Simulation summary

* amorphous SiO2 with 4.1 OH per nm², reaction Mo(CO)6 → Mo(CO)5* + CO at a full inhibitor layer of methanesulfonic acid (bound by MeSO3H + OH* → CH3SO3* + H2O; 3.4 per nm²), less one molecule per cell,, 1.45 nm² cell, gas at 10 Pa: transition-state theory on optB88-vdW//r²SCAN+rVV10 (remark: not checked against measurements; one patch of a glass that a learned potential made; the slab has a lower form; with estimated vibrations) log10 of the net turnover frequency in s⁻¹ at 150 °C, neglecting competing reactions -5.3, log10 of the net turnover frequency in s⁻¹ at 250 °C, neglecting competing reactions -3.9, log10 of the net turnover frequency in s⁻¹ at 350 °C, neglecting competing reactions -3.1
* a-Si<sub>3</sub>N<sub>4</sub> with 4.3 NH<sub>2</sub>/nm² and 4.3 NH/nm², reaction N-H* + Ru(EtCp)(dmpd) → N-Ru(EtCp)* + Hdmpd (Ru(EtCp)(dmpd) = (2,4-dimethylpentadienyl)(ethylcyclopentadienyl)ruthenium), supercell area 1.16 nm², p<sub>gas</sub> = 10 Pa: transition-state theory on ωB97M-V//r²SCAN+rVV10 (remark: r2SCAN+rVV10 missed its lab check on sticking probabilities; crowded by its periodic images; its edge-sharing tetrahedra may be unusually reactive; one patch of a glass that a learned potential made; the product can fall back, so it assumes a further step that takes 1 s; the saddle may be that of another motion; the slab has a lower form) log10 of the net turnover frequency in s⁻¹ at 150 °C, neglecting competing reactions -12.7, log10 of the net turnover frequency in s⁻¹ at 250 °C, neglecting competing reactions -9.5, log10 of the net turnover frequency in s⁻¹ at 350 °C, neglecting competing reactions -7.2, log10 of the net turnover frequency in s⁻¹ at 450 °C, neglecting competing reactions -5.6
* amorphous Al2O3 with 7.2 OH per nm², reaction Mo(CO)6 → Mo(CO)5* + CO at a full inhibitor layer of 1-octanethiol (bound by OctSH + OH* → C8H17S* + H2O; 4.5 per nm²), less one molecule per cell,, 1.11 nm² cell, gas at 10 Pa: transition-state theory on ωB97M-V//r²SCAN+rVV10 (remark: not checked against measurements; from a constrained structure, not a true saddle; one patch of a glass that a learned potential made; the final products' energy is unknown; the slab has a lower form; with estimated vibrations) log10 of the net turnover frequency in s⁻¹ at 150 °C, neglecting competing reactions -49.3, log10 of the net turnover frequency in s⁻¹ at 250 °C, neglecting competing reactions -40.0, log10 of the net turnover frequency in s⁻¹ at 350 °C, neglecting competing reactions -33.6
* clean (0001) facet of Ru, reaction Ru(PhEt)(Et-chd) → Ru(PhEt)* + Et-chd* (Ru(PhEt)(Et-chd) = (1-ethyl-1,4-cyclohexadiene)(ethylbenzene)ruthenium) at a full inhibitor layer of ethanol (bound by EtOH → C2H5O* + ½ H2; 5.7 per nm²), less one molecule per cell,, supercell area 1.57 nm², p<sub>gas</sub> = 10 Pa: transition-state theory on r²SCAN+rVV10 (remark: not checked against measurements; a by-product's leaving isn't counted; from a constrained structure, not a true saddle; the inhibitors move aside, over an unknown barrier; the product can fall back, so it assumes a further step that takes 1 s; the top may be a constrained point on the way into the layer; with estimated vibrations) log10 of the net turnover frequency in s⁻¹ at 150 °C, neglecting competing reactions -21.8, log10 of the net turnover frequency in s⁻¹ at 250 °C, neglecting competing reactions -20.5, log10 of the net turnover frequency in s⁻¹ at 350 °C, neglecting competing reactions -19.5
* pristine (100) surface of TiN, reaction [C4H12NSi]* + Zr(NMe2)4 → NMe2* + [C4H12NSi]Zr(NMe2)3* (Zr(NMe2)4 = tetrakis(dimethylamido)zirconium) at a full inhibitor layer of bis(dimethylamino)dimethylsilane (bound by SiMe2(NMe2)2 → SiC4H12N* + C2H6N*; 1.1 per nm²), supercell area 1.78 nm², p<sub>gas</sub> = 10 Pa: transition-state theory on optB88-vdW//r²SCAN+rVV10 (remark: not checked against measurements; a higher saddle may lie on the way; from a constrained structure, not a true saddle; other bonds change too; the product can fall back, so it assumes a further step that takes 1 s; with estimated vibrations) log10 of the net turnover frequency in s⁻¹ at 150 °C, neglecting competing reactions -31.2, log10 of the net turnover frequency in s⁻¹ at 250 °C, neglecting competing reactions -26.8, log10 of the net turnover frequency in s⁻¹ at 350 °C, neglecting competing reactions -24.9
* clean (110) facet of W, reaction Hf(NMe2)4 → C8H23HfN4* + H* (by C-H scission; Hf(NMe2)4 = tetrakis(dimethylamido)hafnium) at a full inhibitor layer of hexanethiol (bound by HexSH → C6H13S* + ½ H2; 6.1 per nm²), supercell area 1.48 nm², p<sub>gas</sub> = 10 Pa: transition-state theory on r²SCAN+rVV10 (remark: not checked against measurements; from a constrained structure, not a true saddle; the final products' energy is unknown; the inhibitors move aside, over an unknown barrier; with estimated vibrations) log10 of the net turnover frequency in s⁻¹ at 150 °C, neglecting competing reactions -121.4, log10 of the net turnover frequency in s⁻¹ at 250 °C, neglecting competing reactions -99.5, log10 of the net turnover frequency in s⁻¹ at 350 °C, neglecting competing reactions -84.6
* clean (111) facet of Cu, reaction Si(nBu)(OH)3 → C4H11O3Si* + H* (by C-H scission; Si(nBu)(OH)3 = butyltrihydroxysilane), supercell area 0.88 nm², p<sub>gas</sub> = 10 Pa: transition-state theory on r²SCAN+rVV10 (remark: this method missed its lab check on sticking probabilities; assumes that the H is carried off; crowded by its periodic images; with estimated vibrations) log10 of the net turnover frequency in s⁻¹ at 150 °C, neglecting competing reactions -3.8, log10 of the net turnover frequency in s⁻¹ at 250 °C, neglecting competing reactions -3.4, log10 of the net turnover frequency in s⁻¹ at 350 °C, neglecting competing reactions -3.1, log10 of the net turnover frequency in s⁻¹ at 450 °C, neglecting competing reactions -2.8
* a-HfO<sub>2</sub> (6.7 OH/nm²), reaction [I]* + Hf(NMe2)4 → NMe2* + [I]Hf(NMe2)3 (Hf(NMe2)4 = tetrakis(dimethylamido)hafnium) at a full inhibitor layer of iodoethane (bound by EtI → C2H5* + I*; 1.7 per nm²), less one molecule per cell,, supercell area 1.19 nm², p<sub>gas</sub> = 10 Pa: transition-state theory on HSE06-D3(BJ)//r²SCAN+rVV10 (remark: not checked against measurements; from a constrained structure, not a true saddle; in the adsorbed product the ligand only bridges to the surface; one patch of a glass that a learned potential made; other bonds change too; the constraint may raise the top; the separated products may be too high; with estimated vibrations) log10 of the net turnover frequency in s⁻¹ at 150 °C, neglecting competing reactions -4.2, log10 of the net turnover frequency in s⁻¹ at 250 °C, neglecting competing reactions -3.6, log10 of the net turnover frequency in s⁻¹ at 350 °C, neglecting competing reactions -3.9